First-principles data

DFT (LDA) gives YScAgCu (F-43m) (remark: doubtful: it includes the strain energy of another functional's geometry) a heat of formation of -0.21 eV/atom.